{"formula": "a-InGaZnO4 (cooling rate 270 K/ps)", "case": "Zn atom (bonded to 4 O; 2.61 Å from the defect) at interstitial H (charge +1; as a hydroxyl; nearest metals Zn at 2.6 Å, Zn at 2.6 Å, Zn at 2.7 Å, In at 2.9 Å and Ga at 3.1 Å)", "xc": "DFT (r2SCAN)", "remark": "not checked against measurements; a learned potential made the glass; without the cell's charged background, about 0.2 eV higher per unit of positive charge; with the core hole its sign may differ", "Zn 1s BE shift (initial state only) vs. mean Zn BE of the defect-free film [eV]": 0.10, "initial-state Zn 1s core-level shift (CLS) from the same atom's binding energy in the pristine structure [eV]": 0.29}
{"formula": "(Zn, Ge)-codoped w-GaN with Zn on 8.33% and Ge on 8.33% of cation sites", "case": "cell and ions relaxed to zero stress, single Ga40Zn4Ge4N48 SQS cell", "xc": "r2SCAN+rVV10", "effective coordination number of Ga": 3.9, "mean Ga bond length [Å]": 1.941, "effective coordination number of Zn": 4.0, "mean Zn bond length [Å]": 2.014, "effective coordination number of Ge": 4.0, "mean Ge bond length [Å]": 1.882}
{"formula": "the transition state of the gas-phase protolysis CoCp(CO)2 + CH3OH → Co(CH3O)(CO)2 + CpH", "case": "triplet path", "xc": "ωB97X-D3(BJ)", "forming H–C bond length [Å]": 1.22, "MBO(H···C) for the bond being formed": 0.67}
{"formula": "α-Ge", "case": "N interstitial (N_i)", "xc": "r2SCAN with HSE06 band edges + a hydrogenic model with r2SCAN's band mass", "remark": "an unsure finite-size correction; a lower state may be missing; spin-orbit coupling matters here, and is left out; this method missed its lab check", "E(-/0) - E_VBM [eV]": 0.01, "E_CBM - E(-/0) [eV]": 0.75}
{"formula": "orthorhombic Ba3Ge5", "sg": "No. 63", "case": "r2SCAN cell and atomic positions, with c > a > b", "xc": "LAK", "average carrier speed at the Fermi level [×10⁵ m/s]": 3.63}
{"formula": "O-site Cl dopant in amorphous InGaZnO (In/Ga/Zn = 1/3/6)", "case": "original O-site coordination: 1 Ga + 3 Zn at 1.83, 1.94, 1.94 and 2.40 Å, respectively", "xc": "HISS", "remark": "a learned potential made the glass; not checked against measurements; one site in one model; includes a lasting rearrangement of the glass", "E_CBM - E(-/+) [eV]": -0.44}
{"formula": "reaction CH3CCH* + O* → CH2CCH* + OH* on the Mo(110) surface", "xc": "RPBE//rev-vdW-DF2", "activation energy relative to the separately adsorbed reactants [eV]": 1.84}
{"formula": "amorphous SiO2 with 4.1 OH per nm²", "case": "reaction O-H* + Mo(C6H6)2 → O-Mo(C6H6)(C6H6·H)* at a full inhibitor layer of (dimethylamino)trimethylsilane (bound by SiMe3(NMe2) + H* → SiC3H9* + C2H7N; 2.8 per nm²), less one molecule per cell,, 1.45 nm² cell", "xc": "r2SCAN+rVV10", "remark": "not checked against measurements; one patch of a glass that a learned potential made; the slab has a lower form", "E_a from the adsorbed state [eV]": 2.19}
{"formula": "C3H3N2⁻ binding to [Bi(H2O)8]³⁺ in water to give [Bi(C3H4N2)(OH)(H2O)4]²⁺ with release of 3 H2O", "case": "ligand, in any protonation state: pyrazole", "xc": "PBE0-D3(BJ)/SMD//B3LYP-D4 with 12 explicit outer waters", "remark": "the same calculation in ωB97M-V/SMD missed its lab check; the method's mean absolute error on like measurements is 2.2 log units", "base-10 logarithm of the binding constant K at 25 °C": 13.3}
{"formula": "a-TiO2 (4.1 OH/nm²)", "case": "reaction [C2H3O2]* + HfCl4 → Cl* + [C2H3O2]HfCl3* at a full inhibitor layer of acetic acid (bound by AcOH + OH* → C2H3O2* + H2O; 4.1 per nm²), less one molecule per cell,, in-plane cell area 1.46 nm²", "xc": "r2SCAN+rVV10", "remark": "not checked against measurements; one patch of a glass that a learned potential made", "energy of the transition state with respect to the separated reactants [eV]": -0.34, "E_a from the adsorbed state [eV]": 0.85, "energy change of reaction from isolated reactants to adsorbed products [eV]": -1.39}
{"formula": "amorphous In-Zn oxide (In:Zn = 1:1)", "case": "O atom (bonded to 1 In and 3 Zn; 2.36 Å from the defect) at interstitial H (charge +1; as a hydroxyl; nearest metals Zn at 2.3 Å, Zn at 2.5 Å, In at 2.6 Å, Zn at 2.9 Å and In at 2.9 Å)", "xc": "DFT (r2SCAN)", "remark": "not checked against measurements; a learned potential made the glass; without the cell's charged background, about 0.2 eV higher per unit of positive charge; with the core hole its sign may differ", "O 1s BE shift (initial state only) vs. mean O BE of the defect-free film [eV]": 0.02, "initial-state O 1s core-level shift (CLS) from the same atom's binding energy in the pristine structure [eV]": 0.26}
{"formula": "the reaction CH2CH* → CH2* + CH* on Ru(10-15)", "xc": "rev-vdW-DF2", "remark": "not checked against measurements", "ΔE of reaction with adsorbates at infinite separation [eV]": -0.39}
{"formula": "intermediate in the aqueous cleavage of the Si-N bond of Si(OH)3-NH2 (a cluster model of silicon nitride) by water (helped by HF)", "case": "3 further explicit waters, etchant at 1 mol/L, associative path; at this point: adduct", "xc": "ωB97M-V/SMD//B3LYP-D4", "Wiberg bond order (WBO) of the silicon–nitrogen bond to the leaving group": 0.44, "IAO charge on the central Si atom [e]": 1.87, "q_IAO(leaving N) [e]": -0.77}
{"formula": "hydroxylated monoclinic HfO2(001), with 7.6 bridging OH per nm², after replacing 5.7 OH per nm² by Cl", "case": "1.05 nm² slab cell", "xc": "RPBE//r2SCAN+rVV10", "vacuum potential energy step change from the unmodified surface, relative to the deep-slab potential [eV]": 1.45}
{"formula": "OH/H-terminated Si(100)-(2×1) (one of each per dimer, all OH on the same side of the dimer row)", "case": "reaction O-H* + MoO2Cl2 → O-MoO2Cl* + HCl, lateral cell area 1.18 nm², under 10 Pa of gas", "xc": "transition-state theory on r2SCAN+rVV10", "remark": "this method missed its lab check on sticking probabilities", "log10(r_net / s⁻¹) per site at 150 °C, competing reactions neglected": 2.2, "log10(r_net / s⁻¹) per site at 250 °C, competing reactions neglected": 1.6, "log10(r_net / s⁻¹) per site at 350 °C, competing reactions neglected": 1.1, "log10(r_net / s⁻¹) per site at 450 °C, competing reactions neglected": 0.9}
{"formula": "SiC adsorbed on Al-terminated Al3Ta(110)", "xc": "rev-vdW-DF2", "minimum adsorbate–surface C–Al distance [Å]": 1.94, "minimum adsorbate–surface C–Ta distance [Å]": 2.35, "minimum adsorbate–surface Si–Al distance [Å]": 2.54, "minimum adsorbate–surface Si–Ta distance [Å]": 2.89, "intramolecular C–Si bond length of the adsorbed species [Å]": 1.83}
{"formula": "cluster of 4 Co atoms on the bare RuO2(110) surface", "case": "minimum-energy configuration found, non-reacted with the surface", "xc": "RPBE", "remark": "the same calculation in r2SCAN+rVV10 missed its lab check; the slab's magnetism may be an artefact", "per-atom dissociation energy of the supported cluster into isolated adatoms [eV]": 0.38, "E/atom above the bulk metal [eV]": 1.01, "E_bind per atom, free-atom reference (positive = stable) [eV]": 3.34}
{"formula": "Rb–Zr pair (neutral atoms, isolated)", "case": "lowest state found, E(AB) − E(A) − E(B)", "xc": "scalar-relativistic LDA", "remark": "not checked against measurements", "V(r = 0.7 Å) [eV]": 726.7, "V(r = 0.8 Å) [eV]": 459.6, "V(r = 0.9 Å) [eV]": 299.8, "V(r = 1 Å) [eV]": 198.2, "V(r = 1.1 Å) [eV]": 132.6, "V(r = 1.2 Å) [eV]": 89.45}
{"formula": "gaseous Co(NMe2)2⁺", "case": "quintet, cation of: bis(dimethylamido)cobalt", "xc": "ωB97M-V//ωB97X-D3(BJ)", "remark": "the triplet is spin-contaminated, so the true gap may differ much; a ground state's spin is unsure", "triplet–quintet electronic energy gap, E(triplet) − E(quintet) [eV]": 0.04}
{"formula": "an isolated pair of neutral Br and Tc atoms", "case": "lowest electronic state found, relative to the separate atoms", "xc": "scalar-relativistic Hartree-Fock", "remark": "not checked against measurements", "V(r = 1.3 Å) [eV]": 52.17, "V(r = 1.4 Å) [eV]": 34.50, "V(r = 1.5 Å) [eV]": 22.31, "V(r = 1.6 Å) [eV]": 14.15, "V(r = 1.8 Å) [eV]": 4.952, "V(r = 2 Å) [eV]": 0.358}
{"formula": "B-doped Ir Σ5 (210)[001] symmetric tilt grain boundary (fcc)", "case": "Ir-site substitution, d = 0.8 Å from the GB plane, GB area per solute 0.83 nm²", "xc": "DFT (r2SCAN)", "remark": "this method missed its lab check; the solute relaxes over 1 Å off that site", "energy change on moving the solute from an interstitial site in bulk Ir to the segregation site [eV]": -0.72}
{"formula": "am-Ga2O3", "case": "Ga atom (bonded to 4 O and 1 H; to 5 O without the defect; 2.01 Å from the defect) at an O vacancy holding one H (charge +1; as H on metal; the missing O was bonded to 3 Ga; nearest metals Ga at 1.7 Å, Ga at 2.0 Å, Ga at 2.0 Å, Ga at 2.9 Å and Ga at 3.1 Å)", "xc": "DFT (r2SCAN)", "remark": "not checked against measurements; a learned potential made the glass; without the cell's charged background, about 0.2 eV higher per unit of positive charge; with the core hole its sign may differ", "Ga 1s BE shift (initial state only) vs. mean Ga BE of the defect-free film [eV]": 0.78, "initial-state Ga 1s core-level shift (CLS) from the same atom's binding energy in the pristine structure [eV]": 0.70}
{"formula": "gaseous ZnMeCl", "case": "name: chloro(methyl)zinc", "xc": "CCSD(T)//ωB97X-D3(BJ)", "remark": "not checked against measurements", "adiabatic IP [eV]": 10.34, "AEA [eV]": 0.11, "vertical electron detachment energy of the anion [eV]": 1.21}
{"formula": "a-Si3N4 with 4.3 NH2/nm² and 4.3 NH/nm²", "case": "reaction N-H* + Si2H6 → N-SiH3* + SiH4, lateral cell area 1.16 nm², under 10 Pa of gas", "xc": "transition-state theory on HSE06-D3(BJ)//r2SCAN+rVV10", "remark": "r2SCAN+rVV10 missed its lab check on sticking probabilities; a lower path may exist; its edge-sharing tetrahedra may be unusually reactive; one patch of a glass that a learned potential made; the slab has a lower form; with estimated vibrations", "Arrhenius activation energy at 250 °C, relative to the adsorbed state [eV]": 1.27, "decadic logarithm of the rate coefficient in s⁻¹ for reaction out of the adsorbed state at 250 °C": 0.5, "log10(k_−1/s⁻¹) for the reverse step at 250 °C": -3.7, "log10 of the reactive sticking probability at 250 °C": -10.2}